According to r²SCAN+rVV10, interstitial Cl in CdNa2Ge2Se6 [No. 9] has a Cl binding energy (one added atom) of 0.22 eV, a relaxation volume of one Cl interstitial of 26.5 Å3 and a difference in total cell magnetic moment (with minus without one interstitial Cl atom) of 1 Bohr magnetons. At the r²SCAN level, a PdHf(0 0 1) slab [No. 63] shows a WF of 4.11 eV. According to the study of doping limits (r²SCAN, against HSE06's band edges), α-rhombohedral B has a p-type Fermi level limit above Ev of -1.08 eV, a depth of the n-type pinning level below the bottom of the conduction band of -0.36 eV and a lesser of the p-type doping limit above EV and the n-type doping limit below EC of -1.08 eV. According to r²SCAN+rVV10, HfBr [R-3m] has a K0 of 46 GPa. According to r²SCAN, Co3Fe2Ge [No. 164] has a ρ of 8.61 g/cm3, an E_compound − E_competing phases of 5 meV atom⁻¹, a cohesion energy of 4.77 eV/atom and a DOS at the Fermi level of 0.17 per eV per atom. According to r²SCAN, PdGe64 [R-3m] has a net magnetization of 0.00 μB per atom. At the r²SCAN level, a MoNb3(2 1 0) slab [No. 223] shows a WF of 4.00 eV. At the r²SCAN level, a Co5Nb(1 1 1) slab [No. 216] (slab: large) shows a r2SCAN-calculated carbon adsorption energy ΔE_C of 1.99 eV, a r2SCAN-calculated oxygen adsorption energy ΔE_O of -1.51 eV and an E_ads(C) − E_ads(O) (r2SCAN) of 3.503 eV. According to the study of adsorption in HSE06 (starting from r²SCAN's structures), a CuYSb2(1 1 2) slab [No. 129] has a hydrogen adsorption energy calculated with the HSE06 hybrid functional of -0.13 eV. According to r²SCAN, an Al16Fe7Ti6(3 3 1) slab [No. 225] has a surface energy of 1.96 J/m2. According to the study of a defect (r²SCAN, against HSE06's band edges, with one trapped carrier's self-interaction removed), a Sn dopant on a Te site in BaTe2O6 [No. 63] has an E_form (mid-gap Fermi level, growth conditions favoring the defect) of 1.30 eV and an E_form (lowest-energy defect site, midgap EF, growth conditions favouring the defect) of 1.30 eV. According to r²SCAN, Ni12Fe3W [No. 123] (remark: the magnetic order is undecided) has a net magnetization of 0.00 μB per atom. According to GGA-PBEsol, a Ni3B(1 0 1) slab [No. 62] (NSP calculation) has a WF of 4.84 eV. According to r²SCAN, a Ta15Zn8CuN32(0 1 0) slab [No. 5] has a surface energy of 1.24 J/m2. At the r²SCAN level, CeRu2CP [Cmcm] shows a formation enthalpy of -0.74 eV/atom. According to r²SCAN, PdNi15Mn4 [No. 123] has a K0 of 192 GPa. According to r²SCAN, Zr2Ni3Si4 [Cmce] has a ρ of 6.42 g/cm3, an E_compound − E_competing phases of 9 meV atom⁻¹, a cohesion energy of 5.70 eV/atom and a DOS at the Fermi level of 0.35 per eV per atom. At the r²SCAN level, interstitial B in AlCo28 [No. 217] shows a B binding energy (one added atom) of -0.26 eV, a relaxation volume of one B interstitial of 6.0 Å3 and a difference in total cell magnetic moment (with minus without one interstitial B atom) of -1.29 Bohr magnetons. At the r²SCAN level, TiAs2O7 [No. 15] shows a clamped-ion permittivity ε∞ computed with the r2SCAN functional of 4.01. At the r²SCAN level, Ir3Al5 [C2/c] shows a modulus of elasticity in shear of 70 GPa and a modulus of elasticity in tension of 185 GPa. According to r²SCAN, a GaFe4(1 0 0) slab [No. 87] has a surface energy of 1.99 J/m2. At the r²SCAN level, Fe6MnGe6 [No. 191] shows a net magnetization of 1.32 μB per atom. According to band alignment in G0W0 (on r²SCAN's bands), a Cs3CO3Cl(0 0 1) slab [No. 62] has an ionization energy (G0W0) of 5.81 eV and a one-shot GW electron affinity at the most stable facet of 0.07 eV. According to r²SCAN+rVV10, Zn16Te4Se12Cl [No. 160] (NSP calculation) has a volume per atom of 23.9 Å³/atom.